DFT results

Within DFT-r2SCAN, a (11$\bar{2}$0)-oriented surface of V$_{4}$AgGaC$_{2}$ (space group P$\bar{6}$m2) (5.8 Å thick layer) is found to have a surface energy of 2.67 J/m2.

The (11-20) surface of NiAs-type AlP (space group P63/mmc) (5.4 Å film) was studied in DFT-HSE06, where its density of states within about 0.4 eV of the Fermi level equals 0.253 states/eV per atom.

La$_{2}$Y$_{2}$Ge$_{2}$O (space group I4/mmm) was studied in DFT-HSE06, where its density of states within about 0.2 eV of the Fermi level equals 0.810 states/eV per atom.

Nb$_{\mathrm{Al}}$ (q = 0) (site 1 of 6) in Ta$_{2}$NbNi$_{3}$Al$_{6}$ (space group Cm) (vs. pure elements, 36 atoms/cell) was studied in DFT-r2SCAN, where its formation energy equals 0.08 eV.

Within DFT-r2SCAN, the (010) surface of Ru2CuAl3 (space group Cmmm) (12.5 Å film) is found to have a density of states within about 0.2 eV of the Fermi level of 0.339 states/eV per atom.

Within GAM, As substituting for Se (site 3 of 3) in MgCd3Se3Te (space group P3m1) (1 in 12) is found to have a substitution energy of 1.88 eV.

Within PET-OMat-S (machine-learned potential), NiB$_{4}$ (space group R$\bar{3}$m) is found to have a bulk modulus of 241 GPa.

Within DFT-r2SCAN, Sr$_{6}$TaO$_{8}$ (space group Fm$\bar{3}$m) is found to have a density of states within about 0.4 eV of the Fermi level of 0.279 states/eV per atom.